Simulation summary

formula  space group  system  functional  conduction band minimum below the vacuum level [eV]
Ca3Ga2O6  I4/mmm  (101) surface, 3.7 Å film  DFT (PBEsol)  3.46